| crystal | system | theory | remark | adsorption energy (negative if bound) [eV] |
|---|---|---|---|---|
| Si(OEt)4 adsorbed on bare Ge(100), with buckled dimers (p(2×2)) | coverage 0.78 per nm², intact | RPBE-D3//r2SCAN+rVV10 | the same calculation in r2SCAN+rVV10 missed its lab check | -0.91 |